[r2SCAN] NaYPd₆O₈ in Pm3̄, No. 200: reflectance at 450 nm = 34 %, reflectance at 550 nm = 30 %, reflectance at 633 nm = 46 %, reflectance at 650 nm = 46 %
[r2SCAN+rVV10 shifted to the HSE06 gap] C₈H₁₀N₂O₇S in P1̄, No. 2: long-wavelength limit of the optical refractive index n∞ = 1.70, ion-clamped dielectric constant = 2.90, index of refraction at 589 nm = 1.74, long-wavelength birefringence = 0.260, 589 nm birefringence = 0.300, Abbe coefficient = 24
[r2SCAN+rVV10] C₁₃H₁₃ClCuN₂O₃ in P1̄, No. 2: average Bader charge of N = -1.32 e, average Bader charge of H = 0.09 e, average Bader charge of Cu = 1.14 e, average Bader charge of C = 0.36 e, average Bader charge of O = -1.22 e, average Bader charge of Cl = -0.66 e
[r2SCAN] Sc₃TiAl₈ in R3m, No. 160: scandium 3d occupation number per atom = 1.9, EF-referenced center of mass of the occupied Sc 3d partial DOS = -1.50 eV, titanium 3d occupation number per atom = 2.9, EF-referenced center of mass of the occupied Ti 3d partial DOS = -1.14 eV, aluminum 3p occupation number per atom = 2.4, EF-referenced center of mass of the occupied Al 3p partial DOS = -3.56 eV
[r2SCAN+U+rVV10] NaCrBr₄ in C2/m, No. 12: electron m* (∥ b) = 0.82 mₑ, me*[100] = 3.7 mₑ
[r2SCAN] Al₅S₈ in F4̄3m, No. 216: bulk modulus B = 72 GPa
[r2SCAN+rVV10] SiSe2 in I-42d: average atomic basin volume of silicon from Bader analysis = 8.6 Å^3, average atomic basin volume of selenium from Bader analysis = 34.0 Å^3
[r2SCAN] InGeSbO₆ in P4₂nm, No. 102: 11 component of the elastic stiffness tensor in Voigt notation = 271 GPa, 12 component of the elastic stiffness tensor in Voigt notation = 176 GPa, 13 component of the elastic stiffness tensor in Voigt notation = 148 GPa, 33 component of the elastic stiffness tensor in Voigt notation = 462 GPa, 44 component of the elastic stiffness tensor in Voigt notation = 96.9 GPa, 66 component of the elastic stiffness tensor in Voigt notation = 208 GPa
[r2SCAN] Nb7S8 in P3m1: L* = 75, a* = -1, b* = 0.00, C*ab = 1
[r2SCAN] RhIrZnSn in F4̄3m, No. 216: interband imaginary permittivity ε″ at 3 eV = 12, interband imaginary permittivity ε″ at 5 eV = 5.6
[GW (G0W0@r2SCAN)] Ca₆SnO₈ in Fm3̄m, No. 225: computed lowest direct bandgap = 5.69 eV, VBM quasiparticle weight Z = 0.78, quasiparticle renormalization factor Z at the CBM = 0.85, computed Eg (with SOC) = 5.68 eV, computed spin-orbit-corrected direct band-gap energy = 5.68 eV
[r2SCAN] Na₅SbO₅ in C2/c, No. 15: electron effective mass = 0.44 mₑ